First-principles data

r²SCAN+rVV10 predicts that CHF3 adsorbed on bare Co(0001) (coverage 1.19 per nm², intact) has a shortest nonbonded F···Co distance between adsorbate F and surface Co of 3.05 angstrom, a maximum change in C–F bond length upon adsorption of 0.006 angstrom and a maximum change in C–H bond length upon adsorption of 0.002 angstrom.